Calculated properties

AuInTi2 (space group Pmmn) | r2SCAN meta-GGA | nearest neighbours (Ti–Ti): 2.84 Å | nearest neighbours (Au–In): 2.88 Å
C8H10Cu2F4N4O2 (space group P21/c) | r2SCAN+rVV10 | nearest neighbours (O–H): 1.00 Å | nearest neighbours (C–H): 1.08 Å | nearest neighbours (C–N): 1.33 Å | nearest neighbours (H–F): 1.52 Å | nearest neighbours (Cu–F): 1.90 Å
La2Mn4O11Ra2 (space group Cmmm) | r2SCAN+U | nearest neighbours (Mn–O): 1.90 Å | nearest neighbours (La–O): 2.56 Å | nearest neighbours (Ra–O): 2.85 Å
Mg2PPd6 (space group Immm) | r2SCAN meta-GGA | nearest neighbours (Pd–P): 2.21 Å | nearest neighbours (Mg–Pd): 2.90 Å
La5MgY4 (space group P4/mmm) | r2SCAN meta-GGA | nearest neighbours (La–Mg): 3.45 Å | nearest neighbours (La–Y): 3.65 Å
C48H26S2 (space group C2) | r2SCAN+rVV10 | nearest neighbours (C–H): 1.08 Å | nearest neighbours (C–C): 1.21 Å | nearest neighbours (C–S): 1.73 Å
Br9C2Dy5 (space group P21/c) | r2SCAN+rVV10 | nearest neighbours (C–C): 1.43 Å | nearest neighbours (Dy–C): 2.20 Å | nearest neighbours (Dy–Br): 2.71 Å
CrHgNpO6 (space group C2/c) | r2SCAN+U | nearest neighbours (Cr–O): 1.84 Å | nearest neighbours (Np–O): 1.98 Å | nearest neighbours (Hg–O): 2.06 Å
CoIr8 (space group I4/mmm) | r2SCAN meta-GGA | nearest neighbours (Co–Ir): 2.69 Å | nearest neighbours (Ir–Ir): 2.69 Å
CrO8Ta2Zn2 (space group P-1) | r2SCAN+U | nearest neighbours (Ta–O): 1.83 Å | nearest neighbours (Zn–O): 1.95 Å | nearest neighbours (Cr–O): 2.01 Å
Bi3In3Sr2 (space group Pmmm) | r2SCAN+rVV10 | nearest neighbours (In–In): 3.32 Å | nearest neighbours (In–Bi): 3.41 Å | nearest neighbours (Sr–Bi): 3.44 Å | nearest neighbours (Bi–Bi): 3.49 Å
AlNbRh (space group P63/mmc) | r2SCAN meta-GGA | nearest neighbours (Rh–Al): 2.59 Å | nearest neighbours (Nb–Nb): 2.61 Å
Al9Rh3Y2 (space group C2/c) | r2SCAN meta-GGA | nearest neighbours (Rh–Al): 2.54 Å | nearest neighbours (Y–Al): 3.01 Å
Br4Rb2Se (space group I4/mmm) | r2SCAN+rVV10 | nearest neighbours (Se–Br): 2.62 Å | nearest neighbours (Rb–Br): 3.49 Å
Ac2Na3NdSe6 (space group C2/m) | r2SCAN+rVV10 | nearest neighbours (Nd–Se): 2.98 Å | nearest neighbours (Na–Se): 3.02 Å | nearest neighbours (Ac–Se): 3.08 Å
Ag3SbSe4 (space group I-42m) | r2SCAN+rVV10 | nearest neighbours (Sb–Se): 2.53 Å | nearest neighbours (Ag–Se): 2.61 Å
Cu15Zn4Ge (space group P4/mmm) | r2SCAN meta-GGA | nearest neighbours (Cu–Cu): 2.56 Å | nearest neighbours (Cu–Zn): 2.56 Å | nearest neighbours (Cu–Ge): 2.58 Å
Sc3PtC4 (space group Immm) | r2SCAN meta-GGA | nearest neighbours (C–C): 1.46 Å | nearest neighbours (Pt–C): 2.16 Å | nearest neighbours (Sc–C): 2.31 Å
MgPd2Sc2 (space group Immm) | r2SCAN meta-GGA | nearest neighbours (Pd–Pd): 2.63 Å | nearest neighbours (Mg–Pd): 2.66 Å | nearest neighbours (Sc–Pd): 2.75 Å
CaAg2O4 (space group Pbcm) | r2SCAN meta-GGA | nearest neighbours (Ag–O): 1.99 Å | nearest neighbours (Ca–O): 2.36 Å
Mo3V13 (space group Amm2) | r2SCAN meta-GGA | nearest neighbours (V–V): 2.56 Å | nearest neighbours (V–Mo): 2.59 Å
S6Ti3V (space group R-3) | r2SCAN meta-GGA | nearest neighbours (Ti–S): 2.43 Å | nearest neighbours (V–S): 2.45 Å
Cs2RbIrO6 (space group Fm-3m) | r2SCAN meta-GGA | nearest neighbours (Ir–O): 1.84 Å | nearest neighbours (Rb–O): 2.75 Å | nearest neighbours (Cs–O): 3.28 Å
C20H36N2O4 (space group P-1) | r2SCAN+rVV10 | nearest neighbours (H–O): 1.02 Å | nearest neighbours (C–H): 1.08 Å | nearest neighbours (C–O): 1.22 Å | nearest neighbours (C–N): 1.33 Å
LiNpO6Pa (space group P-31c) | r2SCAN meta-GGA | nearest neighbours (Np–O): 2.06 Å | nearest neighbours (Li–O): 2.15 Å | nearest neighbours (Pa–O): 2.19 Å
Na8O6Pb (space group R-3) | r2SCAN meta-GGA | nearest neighbours (Na–O): 2.24 Å | nearest neighbours (Pb–O): 2.27 Å
AgCs2F8 (space group C2/m) | r2SCAN meta-GGA | nearest neighbours (Ag–F): 1.91 Å | nearest neighbours (F–F): 1.93 Å | nearest neighbours (Cs–F): 2.92 Å
Ag4Ba2Ge3Sn (space group P-4m2) | r2SCAN meta-GGA | nearest neighbours (Ag–Ge): 2.65 Å | nearest neighbours (Ag–Sn): 2.80 Å | nearest neighbours (Ba–Ge): 3.53 Å
Pt5WZn4 (space group P4/mmm) | r2SCAN meta-GGA | nearest neighbours (Pt–Zn): 2.67 Å | nearest neighbours (W–Pt): 2.76 Å
CaMgAg4Al2 (space group R-3m) | r2SCAN meta-GGA | nearest neighbours (Mg–Ag): 2.63 Å | nearest neighbours (Ag–Al): 2.72 Å | nearest neighbours (Ca–Ag): 3.07 Å
CrO4U (space group Pbcn) | r2SCAN+U | nearest neighbours (Cr–O): 1.97 Å | nearest neighbours (U–O): 2.12 Å
B2BaLaPt8 (space group P6/mmm) | r2SCAN meta-GGA | nearest neighbours (Pt–B): 2.21 Å | nearest neighbours (Pt–Pt): 2.78 Å | nearest neighbours (Ba–Pt): 3.17 Å | nearest neighbours (La–Pt): 3.22 Å